First-principles data

Formula & Space group & Theory & Crystallographic density D$_{x}$ [g/cm3] & Decomposition energy ΔE$_{d}$ (compound minus competing phases) [meV/atom] & Crystal binding energy relative to isolated atoms [eV atom⁻¹] & Fermi-level density of states [per eV per atom] \\
\hline
RhB & P63/mmc & r2SCAN+rVV10 & 9.41 & -68 & 6.50 & 0.13 \\